compound & space group & case & functional & remark & surface energy [J m-2] \\
\hline
(011) Ag1 Rb1 Se4 surface & P2$_1$2$_1$2$_1$, #19 & - & r2SCAN+rVV10 & - & 0.27 \\
HgIn2S4 & Fd-3m & (100) surface & r2SCAN & - & 0.42 \\
(001) Ag1 Mg15 S16 surface & I4/mmm, #139 & - & r2SCAN & - & 0.47 \\
Nb3Ge & P42/n & (120) surface & r2SCAN+rVV10 & - & 2.49 \\
Y2NiIr3 & R-3m & (10-17) surface, no spin & r2SCAN & - & 2.03 \\
(112) Ba1 Ga2 I6 surface & P4$_2$/m, #84 & - & r2SCAN+rVV10 & - & 0.18 \\
K2MgSiO4 & Pca21 & (012) surface & r2SCAN & perhaps lowered by a distortion & 0.79 \\
(010) wadsleyite-type Co$_2$SiO$_4$ surface & - & - & r2SCAN & - & 1.37 \\